First-principles data

Calculations on tetragonal Sr₄Ti₃IrO₁₂ (space group P4/m) with r2SCAN yield an average Bader volume of Sr of 15.4 Å³, an average Bader volume of Ti of 6.7 Å³, an average Bader volume of Ir of 11.5 Å³ and an average Bader volume of O of 12.2 Å³.

With r2SCAN, we obtain for monoclinic ScRuGa₂ (space group P2₁/m) an average Bader volume of Sc of 11.2 Å³, an average Bader volume of Ru of 20.9 Å³ and an average Bader volume of Ga of 16.7 Å³.

Calculations on orthorhombic SrCuZn₂Al (space group Imm2) with r2SCAN yield an average Bader volume of Sr of 18.8 Å³, an average Bader volume of Cu of 22.4 Å³, an average Bader volume of Zn of 20.7 Å³ and an average Bader volume of Al of 15.4 Å³.

With r2SCAN+rVV10, we obtain for rhombohedral Bi₃S₄ (space group R3̄m) an average Bader volume of Bi of 24.0 Å³ and an average Bader volume of S of 27.8 Å³.

With r2SCAN, we obtain for monoclinic Sc₂Rh₃O₈ (space group C2/m) an average Bader volume of Sc of 9.3 Å³, an average Bader volume of Rh of 11.2 Å³ and an average Bader volume of O of 12.1 Å³.

Calculations on triclinic C₂₂H₁₄N₄O₄ (space group P1̄) with r2SCAN+rVV10 yield an average Bader volume of C of 10.9 Å³, an average Bader volume of H of 5.6 Å³, an average Bader volume of O of 15.5 Å³ and an average Bader volume of N of 10.5 Å³.

With r2SCAN+rVV10, we obtain for C10H22Cl4Cu2N2 (space group P21/c) an average Bader volume of N of 10.1 Å³, an average Bader volume of H of 5.9 Å³, an average Bader volume of Cu of 15.4 Å³, an average Bader volume of C of 7.7 Å³ and an average Bader volume of Cl of 30.2 Å³.

Calculations on Y2Mg3Ag2 (space group C2/m) with r2SCAN yield an average Bader volume of Y of 19.7 Å³, an average Bader volume of Mg of 12.2 Å³ and an average Bader volume of Ag of 42.8 Å³.